GFN1-xTB (tight binding) run on WSSe [R3m, No. 160] (remark: doubtful: it relaxed to a cell whose proportions differ from the given one's by over 8%) finished: energy per atom referenced to the P3m1-ordered phase with 13% unlike pairs = -2.422 meV atom⁻¹